{"compound": "Y4Zn2Ge2AsN7", "space_group": "Pm", "system": "long dopant–dopant distance", "method": "DFT-LDA", "calculated largest E_g near the Fermi energy [eV]": 1.148, "calculated E_LUMO − E_HOMO [eV]": 1.148}